Calculations on orthorhombic Sn2Pb3Si3 in Cmm2, no. 35 (-0.5% biaxial strain parallel to (001)) with r²SCAN yield a DOS near EF (about ±0.2 eV) of 0.119 states/eV per atom, an E_strain of 0.335 meV/atom and a mean biaxial stress (tension positive) of -0.358 GPa.

Calculations on α-beryllium oxide with SG4 (remark: without LO-TO splitting) yield a highest phonon wavenumber at q = 0 (without LO–TO splitting) of 870 cm-1. Measurements on it find a highest zone-centre phonon of 1097 cm⁻¹ (bromellite, Raman).

Calculations on Mo2Al in P63/mmc with GGA-PBEsol yield a mean atomic volume of 15.0 A^3/atom.

Calculations on AlBAsSb in R3m with OFR2 yield a DOS near EF (about ±0.2 eV) of 0.171 states/eV per atom and an average Fermi velocity of 3.881 10⁵ m/s.